First-principles data

formula & symmetry & system & functional & remark & surface formation energy [J/m2] \\
\hline
(100) Zn3Ag2Au6 surface & No. 12 & t_film = 9.2 Å & vdW-DF2 & doubtful: it includes the strain energy of another functional's geometry & 0.42 \\